DFT results

According to DD-r2SCAN, interstitial platinum in α-quartz SiO2 (M_tot = 0 μ_B at q = +2, M_tot = 1 μ_B at q = +1) (remark: a lower electronic state was found; such values missed their lab check) has an emission width at 0 K (electron capture at charge +2) of 0.66 eV and an emission width at 0 K (hole capture at charge +1) of 0.55 eV. According to HSE, nitrogen-site oxygen in β-Si3N4 [P63/m, No. 176] (N site surrounded by 3 Si atoms averaging 1.73 Å away, m_tot(q = 0) = 1 μB, m_tot(q = -1) = 0 μB) (remark: one charge is never the lowest (negative U); such values missed their lab check) has an emission width at 0 K (hole capture at charge -1) of 0.63 eV. According to HSE, interstitial carbon adjacent to gallium at a substitutional site in diamond cubic Si [Fd-3m, No. 227] (spin-polarized, total moment 1 μB at charge state 0 and 0 μB at charge state -1, not the lowest-energy structure but a metastable one at charge state 0) (remark: such values missed their lab check) has an emission width at 0 K (electron capture at charge 0) of 0.13 eV and an emission width at 0 K (hole capture at charge -1) of 0.13 eV. At the HISS level, oxygen-site arsenic in monoclinic HfO2 (O site surrounded by 3 Hf atoms averaging 2.08 Å away, m_tot(q = +3) = 0 μB, m_tot(q = +2) = 1 μB, q = +3 not in its ground-state configuration) (remark: it has rearranged away from the named sites; one charge is never the lowest (negative U); the host also self-traps holes; such values missed their lab check) shows an emission width at 0 K (hole capture at charge +2) of 0.41 eV. At the HSE level, silicon-site nickel in 4H-SiC [P63mc, No. 186] (at a hexagonal (h) Si lattice site, total spin moment 2 μB in the 0 charge state and 3 μB in the -1 charge state) (remark: such values missed their lab check) shows an emission width at 0 K (electron capture at charge 0) of 0.36 eV and an emission width at 0 K (hole capture at charge -1) of 0.33 eV.